DFT results

1. Ti4RuFe3 (I4/mmm), -2.25% biaxial strain in the (001) plane: PBEsol mean atomic volume 12.4 Å³/atom
2. Sc2Pd2Pb (P4/mbm), -3% biaxial strain in the (110) plane: r²SCAN-L (remark: doubtful) electronic DOS in a window of about ±0.2 eV centered on the Fermi energy 0.425 states/eV per atom
3. LiNbPt2 (P4/mmm), -1% (001) biaxial strain: HSE06 (remark: doubtful) mean Fermi speed 8.412 10⁵ m/s
4. Ba4Bi2CaN2Sr (Cmmm): SOGGA Hill-averaged shear modulus GH 30.68 GPa, Young's modulus (Voigt–Reuss–Hill average) 74.40 GPa, ν_VRH 0.212, longitudinal sound speed in the polycrystalline material 3.686 km s⁻¹, polycrystalline transverse sound velocity 2.227 km s⁻¹, Debye temperature from elastic constants 235.5 K
5. MgO6SbV (Cm): mBJ calculated band gap 2.52 eV
6. CoNi4Fe3 (Cmm2): r2SCAN (remark: doubtful: it includes the strain energy of another functional's geometry) E_f -0.04 eV/atom
7. Ir2Ga5 (C2/c), -1% uniaxial strain along [010]: HSE03 calculated band gap 0.00 eV
8. Sr4SO3 (P-43m): B1WC calculated minimum direct energy gap 3.680 eV
9. Ge5Se6 (R-3m): MS-B86bl (remark: doubtful: it includes the strain energy of another functional's geometry) E_f -0.13 eV/atom
10. Co2Fe3 (C2/c): r2SCAN mean atomic volume 9.9 Å³/atom
11. Ag5ClS2 (C2/m): PET-OMat-S (machine-learned potential) (remark: without LO-TO splitting) top zone-centre optical mode 271 cm⁻¹
12. C4H2N10O7 (Pc), pressurized to 1.5 GPa: r²SCAN+D3(BJ) calculated band gap 2.39 eV